Calculated properties

A neutral Ta$_{Te}$ center (site 3 of 4) in Se$_{2}$Ta$_{2}$Te$_{4}$W [P3m1, no. 156] (36-atom cell) was studied in r2SCAN+rVV10 (remark: doubtful: the result may have an error that comes from the set-up or the analysis), where its average outward movement of the atoms coordinating the defect site equals -0.213 Å. Within MACE-MPA-0 (machine-learned potential), a neutral Se vacancy (site 6 of 7) in CdZn6Se7 [R3m] (42-atom cell, from the pure elements) is found to have a defect formation energy of 3.4 eV. Within r2SCAN, CGe$_{2}$ [I4$_{1}$/amd, no. 141] is found to have a computed band gap E$_{g}$ of 0.0 eV. Within GAM, O substituting for F (2-fold site) in Rb2TiF5 [P4/mmm] (1 in 20) (remark: doubtful: it includes the strain energy of another functional's geometry) is found to have a substitutional energy of 0.1 eV. The (110) facet of ordered Ba$_{0.5}$Sr$_{0.25}$Ca$_{0.25}$ [F$\bar{4}$3m, no. 216] (6.6 Å film) was studied in PBEsol, where its WF equals 2.5 eV. Within PBEsol, Ga$_{2}$La$_{5}$Sn [I4/mcm, no. 140] is found to have a near-Fermi-level density of states (DOS, window half-width ≈ 0.4 eV) of 1.224 states/eV per atom. The (010) facet of Be$_{2}$MgS$_{3}$ [Cc, no. 9] (16.4 Å film) was studied in WC, where its electron affinity equals 2.9 eV. A Ti$_{Nb}$ center in Cu$_{3}$Nb$_{2}$O$_{8}$ [P$\bar{1}$, no. 2] (1 in 4) was studied in r2SCAN (remark: not the ground state), where its unit-cell parameter a equals 5.192 Å, its b lattice parameter equals 5.412 Å, its cell parameter along the c axis equals 5.965 Å, its mean dopant–neighbour distance over the 6 closest atoms equals 2.006 Å and its ΔV/V (per-atom volumes) equals -1.831 %. An Al$_{Co}$ center (5-fold site) in Co$_{2}$Ge$_{2}$Y [Cmme, no. 67] (1 in 12) was studied in PBEsol, where its near-Fermi-level density of states (DOS, window half-width ≈ 0.4 eV) equals 0.664 states/eV per atom. The (11$\bar{2}$0) facet of BeCd$_{3}$S$_{2}$Te$_{2}$ [R3m, no. 160] (4.2 Å film) was studied in HSE12, where its computed direct band gap equals 3.456 eV. Ir$_{4}$NiW$_{5}$ [P4/mmm, no. 123] was studied in LDA (remark: doubtful: it includes the strain energy of another functional's geometry), where its enthalpy of formation equals -0.2 eV per atom. A (11$\bar{2}$0)-cut slab of Ir$_{2}$O$_{6}$Y (about 10 Å thick (on the ordered crystal's own axes)) was studied in PBEsol (remark: not the ground state), where its near-Fermi-level density of states (DOS, window half-width ≈ 0.2 eV) equals 0.449 states/eV per atom and its largest local spin magnetic moment μ$_{spin}$ equals 0.000 Bohr magnetons. Within PBEsol, LuO$_{8}$Sb$_{2}$Y [C2, no. 5] is found to have a mean high-frequency relative permittivity of 4.590 and a long-wavelength index of refraction (isotropic average) of 2.143. Within N12, a neutral S$_{Pb}$ center (next to 5 S and 1 Se) in ordered PbS$_{0.75}$Se$_{0.25}$ [Fmm2, no. 42] (32-atom cell) (remark: doubtful: the moment doesn't fit the electron count, so bands are partly filled on this k-mesh) is found to have a computed largest E$_{g}$ near the Fermi energy of 0.455 eV and a computed HOMO-LUMO energy gap ΔE$_{HL}$ of 0.000 eV. As$_{2}$Co$_{2}$Zr [P4/nmm, no. 129] was studied in PBEsol (remark: without LO-TO splitting), where its top zone-centre optical mode equals 350 cm^-1. Ge$_{2}$LaPdSi [I4mm, no. 107] was studied in PBEsol (remark: without LO-TO splitting), where its top zone-centre optical mode equals 347 cm^-1. I substituting for Te (6-fold site) in a sheet of Bi3Te4 (6.25% I) was studied in PBEsol, where its WF equals 4.4 eV. A neutral Mo vacancy in MoTiTe4 [P-6m2] (24-atom cell, from the pure elements) was studied in r2SCAN+rVV10, where its defect formation energy equals 3.3 eV. The (001) facet of CaPZr [P4/nmm, no. 129] (7.7 Å film) was studied in HSE06, where its near-Fermi-level density of states (DOS, window half-width ≈ 0.2 eV) equals 0.207 states/eV per atom. SrAuP [P-6m2] was studied in HSE06, where its computed band gap E$_{g}$ equals 0.0 eV. Within MS-B86bl, Mo$_{2}$Ta [P4/mmm, no. 123] is found to have a near-Fermi-level density of states (DOS, window half-width ≈ 0.4 eV) of 0.515 states/eV per atom. Within EV93, the (100) facet of CoRh$_{4}$ [C2/m, no. 12] (11.4 Å film) is found to have a near-Fermi-level density of states (DOS, window half-width ≈ 0.2 eV) of 1.531 states/eV per atom, a spin polarization around the Fermi energy of -8.67 % and a largest local spin magnetic moment μ$_{spin}$ of 1.964 Bohr magnetons. A (010)-cut slab of NiPt$_{3}$W (about 14 Å thick (on the ordered crystal's own axes)) was studied in optB86b-vdW, where its near-Fermi-level density of states (DOS, window half-width ≈ 0.2 eV) equals 0.904 states/eV per atom. A W$_{Hf}$ center in tetragonal hafnium(IV) oxide (1 in 16) was studied in PBEsol, where its M$_{tot}$ per cell equals 2 Bohr magnetons.